Calculated properties

Al4As3P (P-43m)
functional: DFT (LDA)
remark: doubtful: it includes the strain energy of another functional's geometry
E_mix (ref. AlP and AlAs, both F4̄3m): 4.625 meV per atom